Computed values

compound, system, functional, remark, result
otherwise clean GaAs(110) surface, "reaction Al(CH3)2* → AlCH3* + CH3* (decomposition of an adsorbed fragment; the group's CH3 moves to a surface Ga atom that is bonded to its site, and its Al atom bonds to a surface As atom that is two bonds from its site) at two bonded surface atoms (Ga-CH3 and As-Al(CH3)2), 1.35 nm² cell", HSE06-D3(BJ)//r2SCAN+rVV10, r2SCAN+rVV10 missed its lab check on barriers; the surface rearranged as it relaxed, forward barrier from the beginning of the reaction path 0.50 eV; barrier for the reverse reaction 0.20 eV
a-SiO2 with a surface fluorine concentration of 4.1 at./nm², "etch step (*O)2SiF2 + CHF3(g) → (*O)SiF3 + *OCHF2 (CHF3 breaking the Si-O back bond; once the site has reacted with 1 HF), at the Si that starts bonded to F at 1.56, F at 1.57, O at 1.60 and O at 1.60 Å, whose 1.60 Å bond breaks, 1.45 nm² cell", HSE06-D3(BJ)//r2SCAN+rVV10, "r2SCAN+rVV10 missed its lab check on barriers; one patch of a glass that a learned potential made; one site of one small amorphous model; the surface is metastable, as it has a lower form", Ea (from the adsorbed state) 2.76 eV; ΔETS vs. isolated reactants 2.48 eV; reverse activation barrier 2.75 eV; overall Ea (max. rise from any state to a later state) 2.76 eV
"hydroxylated α-Al2O3(0001), with 15.3 bridging OH per nm²", "reaction Fe(CO)5 → Fe(CO)4* + CO (neutral ligand's displacement), 1.37 nm² cell", RPBE//r2SCAN+rVV10, not checked against measurements, "Ea from the adsorbed state 1.92 eV; energy of the transition state above the separated reactants 2.27 eV; barrier for the back reaction of the adsorbed products 0.57 eV; overall reaction barrier, maximum energy rise from any state to a subsequent state, including product desorption 2.27 eV"
Si(100)(2×1) with two F atoms per dimer (one on each Si), "etch step (*Si)2(*SiF)SiF + HF(g) → (*Si)2SiF2 + *SiHF (HF breaking the Si-Si dimer bond; biaxially strained by +2%), 1.23 nm² cell", RPBE//r2SCAN+rVV10, r2SCAN+rVV10 missed its lab check on barriers, Ea (from the adsorbed state) 1.51 eV
fivefold site on the (01-12) surface of GaF3, "ligand transfer F* + SiCl3(CH3) → Cl* + SiFCl2(CH3), which hands Cl to a top Ga atom (originally bonded to 5 F), 2.01 nm² cell", HSE06-D3(BJ)//r2SCAN+rVV10, r2SCAN+rVV10 missed its lab check on barriers, Ea from the adsorbed state 0.46 eV; ΔETS (relative to the separated reactants) -0.34 eV; ETS − E_products(ads) 0.91 eV
otherwise clean Ge(001)-2×1, "reaction AsH* → As* + H* (decomposition of an adsorbed fragment; the group's H moves to a surface Ge atom that is two bonds from its site) bridging the two atoms of one dimer (Ge and Ge), 2.56 nm² cell", RPBE//r2SCAN+rVV10, r2SCAN+rVV10 missed its lab check on barriers, energy barrier 1.07 eV; barrier for the reverse reaction 0.59 eV
β-phase Si3N4(0001) with 6.0 Si-H and 6.0 NH per square nanometre, "etch step (*N)2(*NH)SiH + HF(g) + NH3(g) → (*N)2(*NH)SiF + H2(g) + NH3(g) (HF replacing H, with NH3 as the proton's relay), 1.50 nm² cell", HSE06-D3(BJ)//r2SCAN+rVV10 with a ωB97M-V cluster correction, r2SCAN+rVV10 missed its lab check on barriers; a higher saddle may lie on the way; the saddle covers only part of the step, Ea (from the adsorbed state) 1.54 eV; ΔETS vs. isolated reactants 0.50 eV; transition-state energy relative to the adsorbed products 2.39 eV
hydroxylated anatase TiO2(001) (4.7 terminal OH nm⁻²), "reaction O-H* + GaMe3 → O-GaMe2* + CH4 (first ligand exchange), 1.28 nm² cell", HSE06-D3(BJ)//r2SCAN+rVV10, r2SCAN+rVV10 missed its lab check on barriers, Ea from the adsorbed state 0.58 eV; energy of the transition state above the separated reactants -0.43 eV; barrier for the back reaction of the adsorbed products 1.36 eV
hydroxylated bixbyite In2O3(111) surface with a bridging OH density of 3.4 nm⁻², "reaction O-H* + Zr(NMe2)4 → O-Zr(NMe2)3* + HNMe2 (first ligand exchange), 1.78 nm² cell", HSE06-D3(BJ)//r2SCAN+rVV10, r2SCAN+rVV10 missed its lab check on barriers; a barrierless path may exist, "Ea from the adsorbed state 0.09 eV; energy of the transition state above the separated reactants -2.23 eV; barrier for the back reaction of the adsorbed products 0.45 eV; overall reaction barrier, maximum energy rise from any state to a subsequent state, including product desorption 0.71 eV"
LiF(100), "ligand transfer F* + BBr3 → Br* + BFBr2, which hands Br to a top Li atom (originally bonded to 5 F), 1.18 nm² cell", ωB97M-V//r2SCAN+rVV10, r2SCAN+rVV10 missed its lab check on barriers; a lower path may exist; the saddle may be that of another motion, Ea from the adsorbed state 0.50 eV; ΔETS (relative to the separated reactants) -0.34 eV; reverse barrier (from the adsorbed state) 0.55 eV
clean (-111) face of m-HfO2, "reaction SiH4 → SiH3* + H* (dissociative adsorption), 1.31 nm² cell", RPBE//r2SCAN+rVV10, r2SCAN+rVV10 missed its lab check on barriers; a higher saddle may lie on the way, "activation energy Ea measured from the adsorbed state 0.17 eV; ΔETS (vs. separated reactants) 0.47 eV; activation energy of the backward reaction 0.20 eV; overall reaction barrier, taken as the largest uphill energy difference from any earlier to any later state 0.47 eV"
Ta3N5 glass, "reaction Ta-N + CH3OH → Ta-OCH3 + H-N of one molecule with one Ta-N bond, at one 1.98 Å bond picked for a low transition state, with the attacked Ta bonded to 5 N, and the leaving N to 3 Ta at angles of 95° and 159° to the bond", PBE0-D3(BJ) on r2SCAN+rVV10 geometries, "barely checked against measurements; a learned potential made the glass; other bonds change too; probably about 0.2 eV too low, to judge by coupled cluster on molecules; the search is unsure in glasses with a metal; includes the molecule's move from another atom, where it may react more easily; the attacked bond doesn't fully break", activation energy Ea from the lowest-energy pre-reaction state at the bond 0.59 eV